First-principles data

rhombohedral In2MgBa4 in R-3m, rhombohedral by r2SCAN → reflectance trough wavelength 710 nm, R at the reflectance dip 38 %
hexagonal SnInBa in P-6m2, hexagonal by r2SCAN → Ba 5d partial density of states at the Fermi level per eV per Ba atom 0.67, In 5s partial density of states at the Fermi level per eV per In atom 0.079, In 5p partial density of states at the Fermi level per eV per In atom 0.37, Sn 5s partial density of states at the Fermi level per eV per Sn atom 0.059, Sn 5p partial density of states at the Fermi level per eV per Sn atom 0.24
monoclinic Bi4Zn2Ca3 in C2/m, monoclinic by r2SCAN+rVV10 → second-order elastic constant C46 5.4 GPa
orthorhombic SnGa2ZnSr in Imm2, orthorhombic by r2SCAN → average QTAIM atomic volume of Sr 20.1 Å3, average QTAIM atomic volume of Zn 19.7 Å3, average QTAIM atomic volume of Ga 22.9 Å3, average QTAIM atomic volume of Sn 28.1 Å3
orthorhombic AuTi3C in Cmcm, orthorhombic by r2SCAN → ΔEf -0.69 eV atom⁻¹
scheelite-type NH4ReO4 in I4_1/a, tetragonal by r2SCAN+rVV10 → number of 2p electrons per nitrogen atom in filled states 4.2, centroid of the occupied N 2p PDOS (E_VBM = 0) -5.92 eV, number of 1s electrons per hydrogen atom in filled states 0.4, centroid of the occupied H 1s PDOS (E_VBM = 0) -6.13 eV, number of 5d electrons per rhenium atom in filled states 3.9, centroid of the occupied Re 5d PDOS (E_VBM = 0) -3.77 eV
Hg3(AsO4)Br in P213 by r2SCAN → number of 5d electrons per mercury atom in filled states 9.9, centroid of the occupied Hg 5d PDOS (E_VBM = 0) -5.53 eV, number of 4s electrons per arsenic atom in filled states 0.5, centroid of the occupied As 4s PDOS (E_VBM = 0) -8.98 eV, number of 4p electrons per arsenic atom in filled states 1.2, centroid of the occupied As 4p PDOS (E_VBM = 0) -4.97 eV
Ag2NiSnF8 in P2/m by HSE06 → largest absolute integrated magnetization in any Ni atomic sphere 1.73 μ_B